First-principles data

When N2SmTh (R-3m) is calculated with r2SCAN (remark: 4f moments left out), the magnetic moment is 0.0 μB per atom.

We ran HSE06 on Na2O (Fm-3m) and found that its calculated least direct gap is 3.55 eV.

When LiAsF6 (R-3) is calculated with HSE06, the calculated band gap is 8.4 eV.

When B2KNaO4 (C2) is calculated with HSE06 (remark: without LO-TO splitting), the highest zone-center phonon is 1579 cm⁻¹.